Computed values

[optB86b-vdW] BaMgIn3Ga (space group P3m1) (remark: doubtful: it includes the strain energy of another functional's geometry): mixing enthalpy with respect to P6/mmm BaMgGa4 and P6/mmm BaMgIn4 = 19.71 meV per atom